First-principles data

r²SCAN run on a-InGaZnO4 model prepared by cooling at 270 K/ps, O atom (bonded to 3 In and 1 Zn; 3.16 Å from the defect) at interstitial H (charge +1; as a hydroxyl; nearest metals Zn at 2.4 Å, In at 2.6 Å, Ga at 2.6 Å, In at 2.8 Å and In at 2.9 Å) (remark: such values missed their lab check; a learned potential made the glass) finished: C_Q(¹⁷O) = -2.35 MHz, quadrupolar asymmetry parameter η_Q = 0.72